DFT results

RPBE at r2SCAN's lattice predicts that an In-site vacancy paired with H in an interstitial position (V_In–Hᵢ) in CuAu-type In₀.₅Ga₀.₅As (In and Ga in alternate (001) planes (the real alloy is mostly random), charge -1, Cs symmetry) has a H–As bond length at the defect (64-site supercell, single k-point) of 1.538 angstrom.